Calculated properties

compound  symmetry  case  theory  density of states within about 0.2 eV of the Fermi level [states/eV per atom]
Zr3Ti2N5  I4/mmm  (110) surface, 8.9 Å film  HSE03  0.341